First-principles data

r2SCAN+SOC run on Mg2 Pt1 Sr1 in Cmcm, (001) surface, d_slab = 16.2 Å finished: E_vac − EF = 3.22 eV
vdW-DF-cx run on P6 Sc5 Zr1 in C2/m, (010) surface, d_slab = 5.6 Å finished: E_vac − EF = 3.69 eV
AM05 run on Nb2 Ru1 Ta2 in I4/mmm, (101) surface, d_slab = 9.4 Å finished: E_vac − EF = 2.91 eV
r2SCAN run on Cu8 Si1 in I4/mmm, (100) surface, d_slab = 15.0 Å finished: E_vac − EF = 4.31 eV